Simulation summary

HISS predicts that the (001) surface of LuVO4 in P2/c (5.1 Å film) has a calculated band gap Eg of 5.27 eV. In experiments on bulk LuVO4 (I41/amd), the band gap is 3.8 eV (single crystal).